formula; case; method; remark; log10 of the ratio of the uptake rate on Cu(111) to that on SiOCH at 350 °C
bare Cu(111) vs. methylated a-SiO2 as a SiOCH model (2.8 nm⁻² Si-CH3, 1.4 nm⁻² OH); initial uptake of tetraisopropoxohafnium with no inhibitor, precursor partial pressure 10 Pa; transition-state theory on r²SCAN+rVV10 (no better than guessing on published processes); "this method missed its lab check on sticking probabilities; first steps on ideal surfaces, not a film's selectivity; one patch of a glass that a learned potential made; the slab may have a lower form; this approach missed its lab check on selectivity; uptake on Cu(111) may be too high"; 0.1